With PBEsol+D3, we obtain for SrLiTeF (space group P4/nmm) a lowest zone-center optical phonon frequency (negative if imaginary) of 77.94 cm-1.
Calculations on La4AsP2Se (space group P2/m) with MACE-MPA-0 (machine-learned potential) yield a lowest zone-center optical phonon frequency (negative if imaginary) of 78.21 cm-1.
Calculations on ordered Ge0.5Si0.5O2 (space group I41md) ((001) in-plane biaxial strain of +1.5%) with PBEsol yield a lowest zone-center optical phonon frequency (negative if imaginary) of 188.6 cm-1, an average ε_∞ of 3.944, a direction-averaged n(0) of 1.986 and an optical anisotropy Δn (n_e − n_o) of 0.060.
Calculations on Pd3Si (space group Pm-3m) with HSE06 yield a lowest zone-center optical phonon frequency (negative if imaginary) of -117.6 cm-1.
Calculations on Ba2AlAgO4 (space group P4/mmm) with PBEsol yield a lowest zone-center optical phonon frequency (negative if imaginary) of 97.21 cm-1, an average ε_∞ of 5.193, a direction-averaged n(0) of 2.279 and an optical anisotropy Δn (n_e − n_o) of 0.164.
Calculations on NaSnH (space group P21/m) with PBEsol yield a lowest zone-center optical phonon frequency (negative if imaginary) of 82.00 cm-1.
With MACE-MPA-0 (machine-learned potential), we obtain for LaYTa2O8 (space group I-4) a lowest zone-center optical phonon frequency (negative if imaginary) of 75.80 cm-1.
Calculations on MgCd2Zn2O5 (space group P1) with SevenNet-0 (machine-learned potential) yield a lowest zone-center optical phonon frequency (negative if imaginary) of 60.05 cm-1.
With MACE-MPA-0 (machine-learned potential), we obtain for CoNi3Al2 (space group P4mm) a lowest zone-center optical phonon frequency (negative if imaginary) of 121.8 cm-1.
With optB88-vdW, we obtain for Pt5CdSi (space group P4/mmm) a lowest zone-center optical phonon frequency (negative if imaginary) of 55.63 cm-1.
Calculations on Y3Sc2AlN6 (space group Pmm2) with MACE-MPA-0 (machine-learned potential) yield a lowest zone-center optical phonon frequency (negative if imaginary) of -324.1 cm-1.
Calculations on InB2P2Sb (space group P3m1) with PBEsol yield a lowest zone-center optical phonon frequency (negative if imaginary) of 58.72 cm-1.
With PBEsol, we obtain for Cs3TaSeTe3 (space group R3m) a lowest zone-center optical phonon frequency (negative if imaginary) of 28.69 cm-1.
Calculations on WPt4 (space group I4/m) with PBEsol yield a lowest zone-center optical phonon frequency (negative if imaginary) of 116.9 cm-1.
Calculations on Ca2Pt2Zn (space group Immm) with PBEsol yield a lowest zone-center optical phonon frequency (negative if imaginary) of 94.49 cm-1.
Calculations on PtCu6Tl (space group P-6m2) with PET-OMat-S (machine-learned potential) yield a lowest zone-center optical phonon frequency (negative if imaginary) of 21.68 cm-1.
With SevenNet-l3i5 (machine-learned potential), we obtain for CuAu2Sb (space group Pmmm) a lowest zone-center optical phonon frequency (negative if imaginary) of -33.88 cm-1.
With SevenNet-0 (machine-learned potential), we obtain for Y2FeAl4Ge2 (space group I4/mmm) a lowest zone-center optical phonon frequency (negative if imaginary) of 64.11 cm-1.
With MACE-MPA-0 (machine-learned potential), we obtain for BaSr2MgAs2O (space group I4mm) a lowest zone-center optical phonon frequency (negative if imaginary) of -114.0 cm-1.
With rVV10, we obtain for TiZrS2Se2 (space group P-3m1) a lowest zone-center optical phonon frequency (negative if imaginary) of 28.39 cm-1.
With SevenNet-l3i5 (machine-learned potential), we obtain for Ti6NiAs2 (space group P-62m) a lowest zone-center optical phonon frequency (negative if imaginary) of 97.03 cm-1.
Calculations on MnCo2Fe9 (space group P4/mmm) with PBEsol (remark: doubtful) yield a lowest zone-center optical phonon frequency (negative if imaginary) of 133.7 cm-1.
With r2SCAN, we obtain for Eu2In6Cd (space group P-3m1) a lowest zone-center optical phonon frequency (negative if imaginary) of 36.90 cm-1.
With rVV10, we obtain for C14H30Cl2N4O8 (space group P1) (1 GPa) a lowest zone-center optical phonon frequency (negative if imaginary) of 34.28 cm-1.
With PET-OMat-S (machine-learned potential), we obtain for ZrMoNi2Si4 (space group P4mm) a lowest zone-center optical phonon frequency (negative if imaginary) of 132.3 cm-1.
With PBEsol, we obtain for Mg5PdIn (space group P4/mmm) a lowest zone-center optical phonon frequency (negative if imaginary) of 95.61 cm-1.
With PET-OMat-S (machine-learned potential), we obtain for ordered Sr0.5Ca1.5Ge3 (space group Pm) a lowest zone-center optical phonon frequency (negative if imaginary) of 26.24 cm-1.
Calculations on Au6Si (space group P4/mmm) with HSE06 yield a lowest zone-center optical phonon frequency (negative if imaginary) of 52.06 cm-1.
Calculations on Cu6Fe2ZrS8 (space group P-4m2) with MACE-MPA-0 (machine-learned potential) (remark: not the ground state) yield a lowest zone-center optical phonon frequency (negative if imaginary) of 51.58 cm-1.
Calculations on In6GaP2Sb5 (space group R3m) with MACE-MPA-0 (machine-learned potential) yield a lowest zone-center optical phonon frequency (negative if imaginary) of 20.15 cm-1.
Calculations on Ba3ZnO4 (space group R-3c) with PBEsol yield a lowest zone-center optical phonon frequency (negative if imaginary) of 59.85 cm-1.
With PBEsol, we obtain for Y2W (space group I4/mmm) (8 GPa) a lowest zone-center optical phonon frequency (negative if imaginary) of 122.6 cm-1.